Simulation summary

Within r²SCAN+rVV10, C6H2Cl3OTl (No. 15) is found to have an effective electron mass in the b direction of 0.57 m0 and a c-axis electron effective mass of 1.6 m0.

Np2TlF8 (No. 12) was studied in r²SCAN+U, where its formation energy per atom equals -3.68 eV per atom.

BiHgSb (No. 107) was studied in r²SCAN+rVV10, where its imaginary dielectric function ε2 (interband only) at 3 eV equals 5.3 and its imaginary dielectric function ε2 (interband only) at 5 eV equals 2.8.

Within r²SCAN+rVV10, CaRb2CsBr5 (No. 71) is found to have a shortest Ca–Br bond length of 2.75 Å, a shortest Rb–Br bond length of 3.36 Å and a shortest Cs–Br bond length of 3.98 Å.

Within r²SCAN+SOC, Hg3SbBr3 (Pm) is found to have a VB spin splitting of 10 meV, a VB spin-splitting coefficient α of 0.75 eV Å, a spin splitting ΔCB of 8 meV and a k-linear conduction-band spin-splitting coefficient of 0.58 eV Å.

Within HSE06, Sr2Ti6O13 (C2/m) is found to have a max abs(m) in Ti atomic spheres of 0.48 μ_B.

Al4Ga2Ca3 (No. 12) was studied in r2SCAN, where its electric field gradient (EFG) Vzz at gallium nuclei equals 5.70 ×10²¹ V/m², its electric field gradient asymmetry η at the gallium nucleus equals 0.25, its Ga quadrupolar coupling constant CQ (absolute value) equals 23.6 MHz and its Ga NQR frequency ν_NQR (highest line) equals 11.9 MHz.

Within r²SCAN+rVV10, MoCrSe4 (No. 187) is found to have a Mo quadrupolar coupling constant CQ (absolute value) of 3.73 MHz and a Mo NQR frequency ν_NQR (highest line) of 1.12 MHz.

Within r2SCAN, GaRuSc2 (No. 123) is found to have a real dielectric function ε1(633 nm) of 2.5 and a dielectric loss factor ε″ at 633 nm wavelength of 18.

Within r2SCAN, Sr3Pt7Al2 (R-3m) is found to have a mean net atomic charge of Sr from Bader analysis of 1.39 e, a mean net atomic charge of Pt from Bader analysis of -1.19 e and a mean net atomic charge of Al from Bader analysis of 2.08 e.

Within r²SCAN+rVV10, SrCuSb (P63/mmc) is found to have an avg. Bader vol. (Sr) of 19.6 Å3, an avg. Bader vol. (Cu) of 20.1 Å3 and an avg. Bader vol. (Sb) of 37.3 Å3.

Within r2SCAN, Pd6Ba2GeSb (No. 12) is found to have a number of 5p electrons per barium atom in filled states of 6.0, an occupied Ba 5p band centre relative to EF of -13.60 eV, a number of 4d electrons per palladium atom in filled states of 9.5, an occupied Pd 4d band centre relative to EF of -2.81 eV, a number of 4s electrons per germanium atom in filled states of 1.4 and an occupied Ge 4s band centre relative to EF of -9.29 eV.